Simulation summary

Compound & Space group & Method & Index of refraction at 589 nm (excitons included) & measured \\
\hline
ordered Ga0.2Al0.8N & I4/m & HSE06+BSE & 2.411 & - \\
4H-silicon carbide & - & G0W0+BSE & 2.682 & refractive index = 2.712 (4H) \\